formula & symmetry & theory & remark & ΔH$_f$ [eV/atom] \\
\hline
Fe$_2$NbP$_2$Zr & Pmn2$_1$ & HSE06 & - & -0.65 \\
Ba4HfSn3O12 & R-3m & PBEsol & - & -2.58 \\
FeCo2Ni5 & Cmmm & HSE06 & - & -0.16 \\
AuGa$_3$Rh & C2/m & PET-MAD-S 1.6 (machine-learned potential) & doubtful & -0.35 \\
Ag2Se3STa2O14 & Pm & rev-vdW-DF2 & - & -1.52 \\
Au$_2$BaBiSb & P4/nmm & HSE06 & doubtful: it includes the strain energy of another functional's geometry & -0.64 \\
HfMn$_8$Ta$_3$ & P3m1 & MACE-MPA-0 (machine-learned potential) & - & -0.29 \\
AlCo$_4$Ge$_4$Si$_3$ & I$\bar{4}$2m & PBEsol & - & -0.36 \\
CdMgTe$_5$Zn$_3$ & R3m & PBEsol & - & -0.46 \\
Y4Ga2O & I4/mmm & PBEsol & - & -1.24 \\
AuNi$_3$PtSc & R3m & HSE06 & - & -0.47 \\
AuCuPd$_2$Sn$_4$ & P$\bar{3}$m1 & PET-MAD-S 1.6 (machine-learned potential) & - & -0.27 \\
AsIn$_5$P$_4$ & R$\bar{3}$m & LDA & doubtful: it includes the strain energy of another functional's geometry & -0.04 \\
CdHg$_{11}$S$_{12}$ & Pm & PBEsol & - & -0.21 \\
WMo4S4Se6 & Cm & r2SCAN & doubtful: it includes the strain energy of another functional's geometry & -0.82 \\
Cu$_2$HfS$_4$Zn & P$\bar{4}$2m & PBEsol & - & -0.80 \\